Within DFT-LDA, Rh2SnPb3 (space group #42) (remark: doubtful: it includes the strain energy of another functional's geometry) is found to have a ΔE_mix vs. I4/mcm RhSn2 and I4/mcm RhPb2 of 12.66 meV atom⁻¹.
RhSnPb (space group #46) was studied in LAK (remark: doubtful: it includes the strain energy of another functional's geometry), where its ΔE_mix vs. I4/mcm RhSn2 and I4/mcm RhPb2 equals 27.57 meV atom⁻¹.